First-principles data

We ran r2SCAN on PbZnSiO4 (space group Pna21) and found that its hole effective mass along the a axis is 3.3 m₀, its mh* (∥ c) is 3.5 m₀ and its hole effective mass along [010] is 29 m₀.